Within PET-MAD-S 1.6 (machine-learned potential), Mg2Zn3SSe4 (R3m, #160) (under biaxial strain of -3% in the (10-10) plane) is found to have a strain energy of 13.66 meV/atom and an average in-plane normal stress (+ tensile, − compressive) of -3.179 GPa.

Ag2CuAl4 (R3m, #160) (under biaxial strain of -2% in the (0001) plane) was studied in EAM (force field) (remark: doubtful: it relaxed to a cell whose proportions differ from the given one's by over 8%), where its strain energy equals 7.788 meV/atom and its average in-plane normal stress (+ tensile, − compressive) equals -4.008 GPa.

Within PET-OMat-S (machine-learned potential), NiTi (P31m, #157) ([0001] axis strained uniaxially by -1%) is found to have a strain energy of 0.363 meV/atom and a uniaxial stress (+ tensile, − compressive) of -0.876 GPa.

Sn2Ge13Si (P3m1, #156) (+3.6% [0001]/[11-20] shear strain) was studied in GFN1-xTB (tight binding), where its strain energy equals 2.479 meV/atom and its shearing stress equals 0.874 GPa.

Within r2SCAN meta-GGA, La5AgS8 (I-4, #82) (under biaxial strain of +0.8% in the (100) plane) is found to have a strain energy of 0.967 meV/atom and an average in-plane normal stress (+ tensile, − compressive) of 0.884 GPa.

Ag2GeTe3 (Cmc21, #36) (under biaxial strain of -3% in the (100) plane) was studied in DFT (PBEsol), where its strain energy equals 11.91 meV/atom and its average in-plane normal stress (+ tensile, − compressive) equals -1.964 GPa.

Within r2SCAN meta-GGA, MgHg5S2Te4 (P3m1, #156) (under biaxial strain of -1.2% in the (0001) plane) is found to have a strain energy of 2.232 meV/atom and an average in-plane normal stress (+ tensile, − compressive) of -0.923 GPa.

Within PET-OMat-S (machine-learned potential), Hf2Te (C2/m, #12) (under biaxial strain of +1% in the (001) plane) is found to have a strain energy of 2.362 meV/atom and an average in-plane normal stress (+ tensile, − compressive) of 1.534 GPa.